Computed values

Calculations on At3 K1 Rb2 [#164] with DFT (r2SCAN) yield an electron effective mass m* of 0.29 m₀. With HSE06+D3(BJ), we obtain for a two-dimensional crystal of Br1 I1 Nb1 Se2 [#2] (4-layer) an electron effective mass m* of 1.52 m₀.